Calculated properties

cubic Sr8MnFe7O24 (space group Pm-3m) / r2SCAN+U / second-order elastic constant C11: 285 GPa / second-order elastic constant C12: 103 GPa / second-order elastic constant C44: 112 GPa
rhombohedral Ba12PtAu6 (space group R-3) / r²SCAN / second-order elastic constant C15: 2.2 GPa
hexagonal DyAl3C3 (space group P63/mmc) / r²SCAN / second-order elastic constant C11: 368 GPa / second-order elastic constant C12: 84.1 GPa / second-order elastic constant C13: 70.3 GPa / second-order elastic constant C33: 340 GPa / second-order elastic constant C44: 158 GPa
tetragonal NaPbBrF2 (space group P4mm) / r²SCAN / second-order elastic constant C11: 62.0 GPa / second-order elastic constant C12: 24.6 GPa / second-order elastic constant C13: 21.9 GPa / second-order elastic constant C33: 40.3 GPa / second-order elastic constant C44: 0.2 GPa / second-order elastic constant C66: 21.2 GPa
CaFe4B4 (space group P42/n) / r²SCAN / second-order elastic constant C16: 9.0 GPa
Ag2CdSiTeS3 (space group Cm) / r²SCAN / second-order elastic constant C11: 87.4 GPa / second-order elastic constant C12: 32.1 GPa / second-order elastic constant C13: 45.7 GPa / second-order elastic constant C22: 74.9 GPa / second-order elastic constant C23: 43.2 GPa / second-order elastic constant C33: 67.0 GPa
LaNiAu (space group C2/m) / r²SCAN / second-order elastic constant C11: 127 GPa / second-order elastic constant C12: 82.8 GPa / second-order elastic constant C13: 78.1 GPa / second-order elastic constant C22: 119 GPa / second-order elastic constant C23: 69.3 GPa / second-order elastic constant C33: 99.0 GPa
Zr(HPO4)2·H2O (space group P21/c) / r2SCAN+rVV10 / second-order elastic constant C44: 27.3 GPa / second-order elastic constant C55: 26.3 GPa / second-order elastic constant C66: 41.4 GPa / second-order elastic constant C15: -11.1 GPa / second-order elastic constant C25: 7.4 GPa / second-order elastic constant C35: -3.1 GPa